r2SCAN+rVV10 run on β-indium monoselenide (P63/mmc, #194) finished: net magnetization = 0.00 μB per atom
HSE run on potassium tin bismuth arsenide (K2Sn2BiAs) (Pmc21, #26) finished: net magnetization = 0.00 μB per atom